Compound	Space group	Method	Remark	Result
BiRu2O6	P-31m	HSE06	the magnetic order is undecided	largest local moment 1.35 μB; magnetization 0.00 T
Cr6CN2	P-31m	r2SCAN	-	calculated density 6.27 g cm⁻³; energy above the lowest-energy combination of other phases 93 meV/atom; E_coh 4.53 eV atom⁻¹; density of states at the Fermi level 0.37 per eV per atom
CdZn4Te4S	Imm2	r2SCAN+rVV10	-	calculated density 5.56 g cm⁻³; energy above the lowest-energy combination of other phases 28 meV/atom; E_coh 2.71 eV atom⁻¹
RbAlS3	Cc	DD-RSH-CAM with spin-orbit coupling	-	calculated band gap 5.04 eV